## Sn4PdRhBa2 [Amm2], ε_biax = +1.5% in the (100) plane
PBEsol results
strain energy per atom: 2.475 meV/atom
average in-plane normal stress (+ tensile, − compressive): 1.047 GPa

## CrPt5 [Pm], +2.4% uniaxial strain along [010], other dimensions held
PBEsol+DMFT results
maximum long-time d-shell magnetic moment in the paramagnetic phase: 3.503 μ_B
largest instantaneous d-shell magnetic moment: 3.743 μ_B

## ZrS3 [P2_1/m], +2.25% [001]/[010] shear strain
rev-vdW-DF2 results
calculated minimum vertical band gap: 1.186 eV
experiment: unstrained ZrS3 (ZrSe3 type, P21/m): smallest direct gap 2.57 eV (single crystal, E perpendicular to b, optical absorption)

## CoNi5 [P4/mmm]
HSE06 results
electronic density of states near the Fermi level (within about 0.2 eV): 0.438 states/eV per atom
spin polarisation in the vicinity of the Fermi level: -54.46 %
maximum site-projected spin moment: 2.143 μ_B

## Hf2Sn3S4Se6 [P3m1], +0.75% biaxial strain in the (0001) plane
PET-OMat-S+D3(BJ) (machine-learned potential) results
volume: 24.2 Å^3/atom

## Na2AgTl3S6 [C2/m], +1.5% biaxial strain in the (001) plane
PET-MAD-S 1.6 (machine-learned potential) results
volume: 22.1 Å^3/atom

## Al2YInN4 [P3m1], ε_biax = -1.5% in the (0001) plane
GW (G0W0 from PBEsol) results
calculated VBM–CBM gap: 2.23 eV

## Sn2Tl4FeSc2 [I4/mmm]
r2SCAN results
remark: doubtful
volume: 24.4 Å^3/atom

## Ca5Te4Se [C2/m]
GW (G0W0 from r2SCAN) results
calculated minimum vertical band gap: 3.727 eV

## In3Ni8Ag [R3m]
PBEsol results
electronic density of states near the Fermi level (within about 0.4 eV): 1.087 states/eV per atom

## MnMgSi [P4/nmm], under uniaxial strain of +2.4% in the [001] direction, other dimensions fixed
HSE06 results
calculated VBM–CBM gap: 0.00 eV

## Al8NbTi3 [Cm]
r2SCAN results
lattice parameter a: 7.819 Å
b lattice parameter: 7.968 Å
unit-cell edge length c: 6.381 Å
ρ: 3.969 g/cm^3
average nearest-neighbor distance ⟨d_NN⟩: 2.714 Å
lattice parameter β (conventional cell): 107.8 degrees